Computed values

## c-BP, H-on-P substitution, charge state -1, 1 unpaired electron, off-center H
DFT-HSE06 results
remark: from a small supercell, whose images affect the defect strongly
smallest eigenvalue of the on-site force-constant matrix of H: 2.4 eV/Å²
H self-force constant in the principal direction of intermediate stiffness: 2.8 eV/Å²
H self-force constant along the stiffest principal axis: 22.5 eV/Å²